[HSE] α-quartz SiO2 (P3221), C on O's site next to interstitial H, charge 0, spin 1/2, about C1 symmetry, nucleus: O with 2 Si at 1.60 to 1.62 Å, 2.75 Å from the atom with the most spin: l = 1 component of the spin population in the atom's PAW sphere = 0.014 electrons
[HSE] α-alumina, N(O)–V(Al), charge -3, spin 1/2, about C1 symmetry, nucleus: O with 4 Al at 1.84 to 1.99 Å, 2.62 Å from the atom with the most spin: l = 1 component of the spin population in the atom's PAW sphere = 0.030 electrons
[HSE] beta-silicon nitride, Mg(Si)–V(N), charge -2, spin 1/2, on the N site with 3 Si at a mean 1.73 Å, about Cs symmetry, nucleus: N with 3 Si at 1.72 to 1.78 Å, 1.78 Å from the atom with the most spin: l = 1 component of the spin population in the atom's PAW sphere = 0.006 electrons
[HSE] β-gallium oxide (No. 12), Mg(Ga), charge 0, spin 1/2, on the Ga site with 6 O at a mean 2.00 Å, about C1 symmetry, nucleus: O with 2 Ga at 1.81 to 1.82 Å and 1 Mg at 1.98 Å, 2.86 Å from the atom with the most spin: l = 1 component of the spin population in the atom's PAW sphere = 0.029 electrons
[HSE] monoclinic hafnium oxide (No. 14), F(i)–H(i), charge +1, spin 1/2, about C1 symmetry, nucleus: O with 3 Hf at 2.07 to 2.16 Å and 1 O at 2.23 Å, 2.23 Å from the atom with the most spin: l = 1 component of the spin population in the atom's PAW sphere = 0.179 electrons
[HSE] bixbyite indium oxide, N(O)–Si(In), charge +1, spin 1/2, on the In site with 6 O at a mean 2.19 Å, about C1 symmetry, nucleus: O with 4 In at 2.16 to 2.18 Å, 2.77 Å from the atom with the most spin (remark: this charge is never the stable one): l = 1 component of the spin population in the atom's PAW sphere = 0.020 electrons
[HSE] IGZO (InGaZnO4) (No. 10), Se(O), Ga and Zn ordered in rows, charge +1, spin 1/2, on the O site with 2 Ga and 2 Zn at a mean 2.03 Å, about Cs symmetry, nucleus: O with 1 Ga at 1.86 Å and 2 Zn at 1.97 to 1.99 Å, 2.83 Å from the atom with the most spin, mean of 2 alike (remark: this charge is never the stable one): l = 1 component of the spin population in the atom's PAW sphere = 0.080 electrons